DFT results

| formula | symmetry | functional | result |
|---|---|---|---|
| Sc$_2$Ir$_3$Ga$_5$ | Cmc2$_1$ | r²SCAN | nearest neighbours (Ir–Ga) 2.50 Å; nearest neighbours (Sc–Ir) 2.64 Å |
| CaLaPt$_4$In$_2$ | P-6m2 | r²SCAN | nearest neighbours (Pt–In) 2.74 Å; nearest neighbours (Ca–Pt) 3.05 Å; nearest neighbours (La–Pt) 3.09 Å |